methylated a-SiO2 representing SiOCH, with surface densities of 2.8 nm⁻² for Si-CH3 and 1.4 nm⁻² for OH, reaction [CH2O3S]H* + RuO4 → [CH2O3S]ORuO2(OH)* at a full inhibitor layer of methanesulfonic acid (bound by MeSO3H + OH* → CH3SO3* + H2O; 0.7 per nm²), 1.45 nm² slab cell, gas phase at 10 Pa
functional: transition-state theory on ωB97M-V//r²SCAN+rVV10
remark: not checked against measurements; an unconfirmed saddle; its electronic state is in doubt; one patch of a glass that a learned potential made; the slab may have a lower form; with estimated vibrations
log10 of the net rate per site in s⁻¹, ignoring competing reactions (150 °C): -13.8
log10 of the net rate per site in s⁻¹, ignoring competing reactions (250 °C): -11.1
log10 of the net rate per site in s⁻¹, ignoring competing reactions (350 °C): -9.3

gaseous PtOCl2⁻, doublet, anion of: dichlorooxoplatinum
functional: PBE0-D3(BJ)//ωB97X-D3(BJ)
electronic energy of the quartet relative to the doublet: 0.15 eV

gaseous Co(SiCl3)(CO)4⁺, doublet, cation of: tetracarbonyl(trichlorosilyl)cobalt
functional: ωB97X-D3(BJ)
Hirshfeld charge on the Co atom: 0.04 e
Hirshfeld charge on the trichlorosilyl ligand: 0.15 e
least positive Hirshfeld charge on one carbonyl ligand: 0.19 e
most positive Hirshfeld charge on one carbonyl ligand: 0.21 e
Hirshfeld spin population on the Co atom: 1.01
Hirshfeld spin population on the trichlorosilyl ligand: -0.07

isolated Zr adatom on Co(0001)
functional: r²SCAN+rVV10
remark: this method missed its lab check on barriers
hopping diffusion barrier in the easiest direction: 0.147 eV